ordered TiS1.5Se0.5 (space group P3m1, No. 156) | DFT (LDA) | volume 18 Å³/atom
GaBP2 (space group R3m, No. 160) | PET-OMat-S (machine-learned potential) | bulk modulus 104 GPa
elemental lead (space group Fd-3m, No. 227), at 1.5 GPa | r2SCAN+rVV10 | bulk modulus 39 GPa; vs experimental value: Pb (Fm-3m) at ambient pressure: bulk modulus 45.8 GPa (cast)
VTiS2Se2 (space group P3m1, No. 156) | PBE+D3(BJ) | density 4.714 g/cm³ | mean distance to the nearest neighbour 2.426 Å | lattice constant a 3.294 Å | lattice constant c 12.03 Å | mean distance from the Ti site to its 6 nearest neighbours 2.473 Å
calcium bromide chloride (space group P2/m, No. 10) | hybrid DFT (HSE06) | theoretical smallest direct gap 6.271 eV
PbSi3C2Ge2 (space group Cmm2, No. 35) | DFT (PBE) | volume 17 Å³/atom
cuprite red copper oxide, +3% [111] uniaxial strain | PBE+U | energy relative to the unstrained cell 0.397 meV/atom | uniaxial stress, positive in tension 0.298 GPa
zinc-blende gallium monophosphide (space group F-43m, No. 216), +1% [110] uniaxial strain | DFT (PBEsol) | hole mass (harmonic mean over directions) 0.212 m_e | energy relative to the unstrained cell 0.806 meV/atom | uniaxial stress, positive in tension 1.348 GPa; vs experimental value: unstrained GaP (F-43m): hole mass 0.6 m_e (single value)